Computed values

When Pb2CdHgSn4Se8 (P2/m) is calculated with r2SCAN, the mean separation ⟨d⟩ between cadmium and its 6 closest neighbors is 2.896 Å and the mean separation ⟨d⟩ between mercury and its 6 closest neighbors is 3.046 Å.
When Mg$_3$CdSn$_2$O$_8$ (magnesium cadmium tin oxide) (Pm) is calculated with HSE06, the mean separation ⟨d⟩ between cadmium and its 6 closest neighbors is 2.321 Å and the mean separation ⟨d⟩ between magnesium and its 6 closest neighbors is 2.167 Å.
When ZnCdHgO$_3$ (zinc cadmium mercury oxide) (C2/m) is calculated with PBEsol, the mean separation ⟨d⟩ between cadmium and its 6 closest neighbors is 2.291 Å and the mean separation ⟨d⟩ between zinc and its 6 closest neighbors is 2.183 Å.
When Cd$_5$Pb$_3$S$_2$Se$_2$Te$_4$ (Fmmm) is calculated with r2SCAN, the mean separation ⟨d⟩ between cadmium and its 6 closest neighbors is 3.002 Å.
We ran r2SCAN on CdPb$_2$SeSn$_2$Te$_4$ (Amm2) and found that its mean separation ⟨d⟩ between cadmium and its 6 closest neighbors is 3.100 Å.
We ran r2SCAN on MgCdZn4O6 (Cmmm) and found that its mean separation ⟨d⟩ between cadmium and its 6 closest neighbors is 2.228 Å.